First-principles data

V8Cr2O15F5 (No. 38); PBE+U; magnetic moment 0.57 Bohr magnetons per atom
Mo3Fe3Ge2 (No. 47), -4.5% uniaxial strain along [100], other dimensions held; GGA-PBE; magnetic moment 0.66 Bohr magnetons per atom